- Zn6SSe5 (P3m1, trigonal), P-on-S substitution (PS), 1 out of 4: DFT-PBE (remark: doubtful) net spin moment of the cell 0.303 μB, largest spin moment on one atom 0.093 μB
- Bi2Sb2SeTe5 (Cm, monoclinic), neutral Bi vacancy (VBi) (site 2 of 2), calculated in a cell of 30 atoms: PBE+D3(BJ) (remark: doubtful: the moment doesn't fit the electron count, so bands are partly filled on this k-mesh) net spin moment of the cell 1.308 μB, largest spin moment on one atom 0.158 μB
- Al8Te4SeS3, neutral Al vacancy (VAl) (site 3 of 4) in a sheet, calculated in a cell of 32 atoms: MS2 (remark: doubtful) net spin moment of the cell 0.333 μB, largest spin moment on one atom 0.069 μB
- Sc2GaAlN4 (I-4, tetragonal), Pb-on-Sc substitution (PbSc) (site 2 of 2), x_Pb = 25%: DFT-r2SCAN (remark: doubtful: the moment doesn't fit the electron count, so bands are partly filled on this k-mesh) net spin moment of the cell 0.780 μB, largest spin moment on one atom 0.098 μB
- SiO2 (Ima2, orthorhombic), neutral Si vacancy (VSi), calculated in a cell of 36 atoms: revPBE+D3(BJ) (remark: doubtful: the moment doesn't fit the electron count, so bands are partly filled on this k-mesh) net spin moment of the cell 2.986 μB, largest spin moment on one atom 0.714 μB
- ScAlN2 (P3m1, trigonal), neutral native Sc interstitial (Sc_i), calculated in a cell of 36 atoms: DFT (LDA) net spin moment of the cell 0.926 μB, largest spin moment on one atom 0.143 μB
- Al5P2As2Sb (Imm2, orthorhombic), Ge-on-P substitution (GeP) (site 1 of 2), 1 out of 6: DFT-HSE06 (remark: doubtful) net spin moment of the cell 0.945 μB
- InAlPAs (P3m1, trigonal), neutral In-on-P antisite (InP) (next to 4 In), calculated in a cell of 36 atoms: DFT-PBEsol (remark: doubtful: the moment doesn't fit the electron count, so bands are partly filled on this k-mesh) net spin moment of the cell 0.667 μB, largest spin moment on one atom 0.091 μB
- GeSi3O8 (P2/m), P substituting for O (site 1 of 4), 6.25% P: DFT-r2SCAN net spin moment of the cell 1 μB, largest spin moment on one atom 0.362 μB
- SnGeSi14 (Cm, monoclinic), neutral Si vacancy (VSi) (site 5 of 10), calculated in a cell of 32 atoms: DFT (LDA) net spin moment of the cell 0.080 μB, largest spin moment on one atom 0.026 μB
- RbO3Cl (R3m, rhombohedral), neutral Cl vacancy (VCl), calculated in a cell of 35 atoms: PBEsol+D3(BJ) net spin moment of the cell 1 μB, largest spin moment on one atom 0.379 μB
- GeSi2N4 (Imma, orthorhombic), neutral Si vacancy (VSi) (4-fold site), calculated in a cell of 56 atoms: DFT-r2SCAN net spin moment of the cell 3.929 μB, largest spin moment on one atom 0.505 μB
- CuHgSBr (Pmma, orthorhombic), Se-on-Br substitution (SeBr) (site 1 of 2), x_Se = 12.5%: DFT-PBE (remark: doubtful: the moment doesn't fit the electron count, so bands are partly filled on this k-mesh) net spin moment of the cell 0.690 μB, largest spin moment on one atom 0.087 μB
- HfSiC2 (P63mc, hexagonal), neutral H interstitial (H_i), biaxial ε_∥ = +0.8%, (0001) plane in the ordered lattice's basis, cell size 32 atoms: DFT-r2SCAN (remark: doubtful) net spin moment of the cell 0.375 μB, largest spin moment on one atom 0.011 μB
- InGaN2 (P3m1, trigonal), neutral Ga vacancy (VGa), calculated in a cell of 36 atoms: DFT-PBE (remark: doubtful: the moment doesn't fit the electron count, so bands are partly filled on this k-mesh) net spin moment of the cell 2.872 μB, largest spin moment on one atom 0.511 μB
- WMoS2Se2 (P-6m2, hexagonal), Sb-on-W substitution (SbW), 1 out of 4: r2SCAN+rVV10 (remark: doubtful) net spin moment of the cell 0.127 μB, largest spin moment on one atom 0.022 μB
- ZnAl6SnN8 (Pm, monoclinic), O-on-N substitution (ON) (site 4 of 6), 1 out of 16: LAK net spin moment of the cell 1 μB, largest spin moment on one atom 0.330 μB
- cubic SrTiO3 (Pm-3m), neutral O vacancy, 40-atom cell: DFT-PBEsol (remark: doubtful: the moment doesn't fit the electron count, so bands are partly filled on this k-mesh) net spin moment of the cell 1.123 μB, largest spin moment on one atom 0.121 μB
- GeSb2SeTe3, Cl-on-Te substitution (ClTe) (next to 3 Ge and 3 Sb) in a sheet, 1 out of 12: DFT-PBE (remark: doubtful) net spin moment of the cell 0.001 μB, largest spin moment on one atom 0.000 μB
- Sc5Al3N8 (Cmm2, orthorhombic), neutral Sc vacancy (VSc) (site 3 of 4), calculated in a cell of 32 atoms: LAK (remark: doubtful: the moment doesn't fit the electron count, so bands are partly filled on this k-mesh) net spin moment of the cell 2.051 μB, largest spin moment on one atom 0.272 μB
- CsBe2BO3F2 (R32, rhombohedral), neutral Be vacancy (VBe), calculated in a cell of 36 atoms: DFT-PBE net spin moment of the cell 2 μB, largest spin moment on one atom 0.322 μB
- α-PbO2-type SnO2 (Pbcn, orthorhombic), In-on-Sn substitution (InSn), 1 out of 8: DFT-PBE net spin moment of the cell 1 μB, largest spin moment on one atom 0.106 μB
- ScBi2AlO6 (R3, rhombohedral), Cd-on-Bi substitution (CdBi) (site 1 of 2), x_Cd = 25%: DFT-PBE (remark: doubtful: a missing or small moment may come from starting with too little spin, or none) net spin moment of the cell 0.000 μB, largest spin moment on one atom 0.000 μB
- β-Ge3N4 (P63/m, hexagonal), neutral N vacancy (VN) (site 2 of 2), calculated in a cell of 28 atoms: DFT (LDA) (remark: doubtful) net spin moment of the cell 0.407 μB, largest spin moment on one atom 0.087 μB